## As<sub>2</sub>CrO<sub>7</sub>Zn (P2<sub>1</sub>/c)
r²SCAN+U shifted to the HSE06 gap results
calculated onset–gap separation (E<sub>onset</sub> − E<sub>gap</sub>): 0.79 eV
threshold energy for direct absorption of 10 per micrometer: 5.90 eV
direct contribution to the absorption coefficient at 589 nm: 0.00 per μm
ideal solar cell efficiency η (thickness L = 0.5 μm, direct absorption): 7.1 %

## CuF<sub>6</sub>HPb (P-1)
r²SCAN shifted to the HSE06 gap results
calculated onset–gap separation (E<sub>onset</sub> − E<sub>gap</sub>): 0.00 eV
threshold energy for direct absorption of 10 per micrometer: 2.47 eV
direct contribution to the absorption coefficient at 589 nm: 0.00 per μm
ideal solar cell efficiency η (thickness L = 0.5 μm, direct absorption): 14.6 %

## Cl<sub>4</sub>CsO<sub>2</sub>Re (P2<sub>1</sub>/c)
r²SCAN shifted to the HSE06 gap results
calculated onset–gap separation (E<sub>onset</sub> − E<sub>gap</sub>): 0.01 eV
threshold energy for direct absorption of 10 per micrometer: 2.77 eV
direct contribution to the absorption coefficient at 589 nm: 0.00 per μm
ideal solar cell efficiency η (thickness L = 0.5 μm, direct absorption): 9.4 %

## CuInZrSe3 (Cmcm)
r²SCAN shifted to the HSE06 gap results
calculated onset–gap separation (E<sub>onset</sub> − E<sub>gap</sub>): 0.22 eV
threshold energy for direct absorption of 10 per micrometer: 1.85 eV
direct contribution to the absorption coefficient at 589 nm: 15 per μm
ideal solar cell efficiency η (thickness L = 0.5 μm, direct absorption): 23.1 %

## CsOSe<sub>2</sub>U (P2<sub>1</sub>/m)
r²SCAN+rVV10 shifted to the HSE06 gap results
calculated onset–gap separation (E<sub>onset</sub> − E<sub>gap</sub>): 0.21 eV
threshold energy for direct absorption of 10 per micrometer: 3.62 eV
direct contribution to the absorption coefficient at 589 nm: 0.00 per μm
ideal solar cell efficiency η (thickness L = 0.5 μm, direct absorption): 3.8 %

## LiScGeSe3 (P21/m)
r²SCAN+rVV10 shifted to the HSE06 gap results
calculated onset–gap separation (E<sub>onset</sub> − E<sub>gap</sub>): 0.14 eV
threshold energy for direct absorption of 10 per micrometer: 2.64 eV
direct contribution to the absorption coefficient at 589 nm: 3.4 per μm
ideal solar cell efficiency η (thickness L = 0.5 μm, direct absorption): 24.0 %

## BrLi<sub>10</sub>N<sub>3</sub> (P-6m2)
r²SCAN shifted to the HSE06 gap results
calculated onset–gap separation (E<sub>onset</sub> − E<sub>gap</sub>): 0.48 eV
threshold energy for direct absorption of 10 per micrometer: 3.31 eV
direct contribution to the absorption coefficient at 589 nm: 0.00 per μm
ideal solar cell efficiency η (thickness L = 0.5 μm, direct absorption): 4.3 %

## K<sub>2</sub>S<sub>8</sub>SnU<sub>3</sub> (R3m)
r²SCAN+rVV10 shifted to the HSE06 gap results
calculated onset–gap separation (E<sub>onset</sub> − E<sub>gap</sub>): 0.14 eV
threshold energy for direct absorption of 10 per micrometer: 2.36 eV
direct contribution to the absorption coefficient at 589 nm: 0.00 per μm
ideal solar cell efficiency η (thickness L = 0.5 μm, direct absorption): 15.4 %